According to r2SCAN+rVV10//rev-vdW-DF2, SiCl3CH3(ads) → SiCl2CH3(ads) + Cl(ads) on the Ru(0001) surface (remark: the same calculation in rev-vdW-DF2 missed its lab check) has an activation energy (E_a) relative to the adsorbed reactant state of 0.51 eV and a saddle-point energy with respect to the gaseous reactant of -0.37 eV.
At the r²SCAN level, interstitial C in beta-Ga2O3 (space group C2/m) (net spin 1 μB at charge +3 and 0 μB at charge +2, in a metastable form at charge +2) (remark: one charge is never the lowest (negative U); such values missed their lab check) shows a reorganization energy in charge state +3, from the optimized geometry of charge state +2 of 1.89 eV.
According to PBE0-D3(BJ)/SMD//B3LYP-D4 with no outer waters, the binding of the CH3O3S⁻ anion to [Co(H2O)6]²⁺ yielding [Co(CH3O3S)(H2O)5]⁺ + H2O in water (ligand, in any protonation state: methanesulfonate) (remark: the same calculation in ωB97M-V/SMD missed its lab check; the method's mean absolute error on like measurements is 8.8 log units) has a log10 of the association constant at 25 °C of 2.7.
According to ωB97M-V//r2SCAN+rVV10, the reaction Al* + 3 F* + 3 Si(CH3)3(OCH3)(g) → Al vacancy + Al(OCH3)3(g) + 3 SiF(CH3)3(g) at a top Al atom (originally bonded to 3 O and 3 F) on fluorinated α-Al2O3(0001), with 15.3 F per nm² (1.37 nm² cell) (remark: r2SCAN+rVV10 missed its lab check on which materials etch) has a ΔE_rxn per atom removed (overall reaction) of 4.62 eV.
According to optB88-vdW//r2SCAN+rVV10, the reaction Ru(tmm)(CO)3 → Ru(tmm)(CO)2* + CO (Ru(tmm)(CO)3 = tricarbonyl(trimethylenemethane)ruthenium) at a full inhibitor layer of (dimethylamino)trimethylsilane (bound by SiMe3(NMe2) + H* → SiC3H9* + C2H7N; 3.0 per nm²), less one molecule per cell, on hydroxylated m-ZrO2(-111) with 4.5 × 10¹⁴ bridging OH/cm² (1.33 nm² periodic slab model) (remark: not checked against measurements; an unconfirmed saddle) has a TS energy relative to separated reactants of 0.86 eV, a transition-state energy relative to the adsorbed state of 1.85 eV and a shift of the transition-state energy by the inhibitor, inhibited less uninhibited surface, each at its best site of 0.23 eV.
At the optB88-vdW//rev-vdW-DF2 level, formation of cyclo[CH2CH2CH2CH2CH]* and H* from cyclo[CH2CH2CH2CH2CH2]* on the CoAl(110) facet with Al/Co termination (remark: the same calculation in rev-vdW-DF2 missed its lab check) shows an activation energy (E_a) relative to the adsorbed reactant state of 0.74 eV and a saddle-point energy with respect to the gaseous reactant of 0.16 eV.
According to r2SCAN + Landauer transport, the fcc Ir(111) / 15.6 O atoms per nm² / fcc Ir(111) junction (listed from the bottom up, close-packed rows parallel, the two leads twinned) (remark: this method missed its lab check on sharp joins of pure metals; an idealized interface; a lower structure may exist) has an areal resistance of 0.779 fΩ m², an average reflection probability R of 59.6 % and a ballistic Landauer conductance per unit area of 0.7654 ×10¹⁵ S/m².
According to PBEsol (partly with r2SCAN force constants) + T-matrix and Boltzmann transport, Al replacing Si in zinc-blende GeSi (space group F-43m, no. 216) (ordered cell, defect charge -1, defect density 1e20 cm⁻³, scattering by free carriers not included) (remark: the same calculation in r2SCAN missed its lab check on dopants that give free carriers; the change in the bonds probably reaches beyond the atoms calculated; the real, disordered material conducts heat much less well) has a lattice thermal conductivity (LTC) at T = 200 K of 121 W/m-K, a lattice thermal conductivity (LTC) at T = 400 K of 61.7 W/m-K and a lattice thermal conductivity (LTC) at T = 600 K of 41.1 W/m-K.
According to r2SCAN+rVV10, a free-standing (001) slab of tetragonal (P42/nmc) HfO2 with 6 cation layers (Miller indices based on a 3.6 × 3.6 × 5.2 Å unit cell, relaxed in-plane lattice constants, areas taken before relaxation, unpassivated) (remark: not checked against measurements; the film left that phase as it relaxed, and what it became depends on the search) has a mean cation–anion bond length in cation layer 1 (numbered from the surface, average of the two faces) of 2.063 Å, a mean cation–anion bond length in cation layer 2 (numbered from the surface, average of the two faces) of 2.112 Å and a mean cation–anion bond length in cation layer 3 (numbered from the surface, average of the two faces) of 2.125 Å.
At the r2SCAN ΔSCF on r2SCAN+rVV10 geometries level, a surface N atom (bonded to 2 H, and to C of the adsorbate; 0.9 Å above the adsorbate-free surface's top heavy atom) beside reacted CO2 (turned into CH2NO2 (with NH2 from the slab, on Si)) on non-crystalline Si3N4 functionalized with NH2 at 4.3 groups/nm² and NH at 4.3 groups/nm² (coverage = 0.86/nm2) (remark: its lab check passed, but had no case like this; one small patch, and a learned potential made the glass; the surface is metastable, as it has a lower form; other products may be lower) shows a N 1s core-electron binding energy (CEBE) from the adsorbate-free substrate's vacuum level on a scale anchored to one measured line of 405.00 eV, a ΔE_B(N 1s) relative to the substrate line of 3.98 eV, a N 1s XPS shift due to initial-state effects, measured from the substrate's own peak of 2.59 eV and a relaxation contribution to the N 1s chemical shift with respect to the substrate peak of 1.39 eV.
According to r2SCAN+rVV10, adsorbed HfBr4 on a-Si2N2O with coverages of 1.7 nm⁻² NH2, 3.4 nm⁻² OH and 3.4 nm⁻² NH (not dissociated, surface concentration 0.85E14 cm-2) (remark: one small patch, and a learned potential made the glass; the surface is metastable, as it has a lower form) has a minimum Hf-N distance between adsorbate Hf and surface N of 2.38 Å, a shortest hydrogen bond donated by surface O-H groups, H···Br distance of 2.37 Å and a largest change in bromine-hafnium bond length on adsorption of 0.132 Å.
At the ωB97M-V/C-PCM//B3LYP-D4 level, Nb–N bond cleavage in NbO(OH)2-NHNbO(OH)2 (a cluster model of an oxidized niobium nitride surface) by HF in aqueous solution (microsolvated by 3 extra waters, 1 mol/L etchant, metal binds the entering ligand first) (remark: this method missed its lab check; the change with temperature is unreliable; the metal has fewer neighbors than in many solids, so may react far more easily than its film; the metal may hold too few waters; ωB97M-V's barriers on metals are below measured ones; forms with a further bridge, which can be much lower, were left out) shows a log10 of the reaction rate per bond in 1/s from the Eyring equation at 80 °C with 1 M etchant of 5.6.
At the B3LYP-D4/C-PCM level, the second transition state in the aqueous cleavage of the Si-O bond of Si(OH)3-OAs(OH)2 (a cluster model of arsenic-doped oxide) by H3PO4 (3 further explicit waters, etchant at 1 mol/L, associative path; at this point: H transfer) shows a length of the Si–O bond to the leaving group of 1.713 Å and an abs(ν_imag) of 772 cm⁻¹.
According to ωB97M-V//ωB97X-D3(BJ), the gas-phase dissociation Ge(NMe2)3⁻ → Ge(NMe2)2 + NMe2⁻ (remark: not checked against measurements) has a D(0 K) of 2.40 eV.
At the PBEsol on rescaled r2SCAN geometries (VASP) level, interstitial Pd at the coherent twin boundary on (111) in Si (space group Fd-3m) (charge 0, relative to its lowest site in the bulk) (remark: not checked against measurements) shows an E_seg (1.1 Å from the fault midplane, coordinated by 6 Si) of 0.009 eV.
According to CCSD(T)//ωB97X-D3(BJ), the gas-phase dissociative ionization e⁻ + GeH3(SMe) → GeH2(SMe) + H⁺ + 2 e⁻ (remark: not checked against measurements) has a thermodynamic energy threshold E_thr at 0 K of 17.06 eV.